Calculated properties

an O vacancy near the interface of amorphous Al2O3 on monolayer MoS2, 2.8 Å into the amorphous Al2O3 from interface 2, at a site bonded to 3 Al by HSE06+D3(BJ) (remark: one site in one model; shallow levels aren't counted; a nearby site is lower; a lower state of another sort isn't counted; a lower structure may be missing) → stable charge across the gap of monolayer MoS2 2 e
O at an interstitial site near the interface between the MoS2 monolayer and its amorphous SiO2 overlayer, 0.1 Å into the monolayer MoS2 from interface 1, bonded to 1 S at charge 0, bonded to 1 S at charge -2 by HSE06+D3(BJ) (remark: one site in one model; shallow levels aren't counted) → stable charge across the gap of monolayer MoS2 0.00 e
O dangling bond (backed by two Hf) with Cl in place of the O near the interface of amorphous HfO2 on monolayer MoS2, 1.2 Å from interface 1 on the amorphous HfO2 side by r²SCAN+rVV10 (remark: one site in one model; shallow levels aren't counted) → stable charge across the gap of monolayer MoS2 0.00 e